Formula	Space group	System	Functional	Remark	Result
sapphire (Al2O3)	-	complex of carbon at the oxygen position and carbon at the oxygen position (C_O–C_O), charge +1, spin 1/2, about C1 symmetry, nucleus: Al with 5 O at 1.86 to 1.97 Å and 1 C at 2.04 Å, 2.78 Å from the atom with the most spin	HSE06	-	∫(ρ↑ − ρ↓) dV over the atom's Voronoi cell 0.046 electrons; local s-channel spin population (PAW-sphere projection) 0.012 electrons; p-orbital spin population in the atom's PAW sphere 0.016 electrons; d-projected spin magnetization within the atom's PAW sphere 0.006 electrons
ZrHfO4	Pc, no. 7	complex of a missing oxygen atom and gallium at the hafnium position (v_O–Ga_Hf), polar orthorhombic phase, Hf and Zr in alternate (001) planes, charge 0, spin 1/2, on the O site with 2 Hf and 1 Zr at a mean 2.11 Å, about C1 symmetry, nucleus: Hf with 6 O at 2.00 to 2.23 Å, 3.97 Å from the atom with the most spin	DD-PBE0 on HSE06 geometries	this charge is never the stable one	∫(ρ↑ − ρ↓) dV over the atom's Voronoi cell 0.052 electrons